First-principles data

Q: What does HSE06 give for Na₃Ba₃AsSb₂ (P6̄2m)?
A: The formation enthalpy is -0.99 eV atom⁻¹.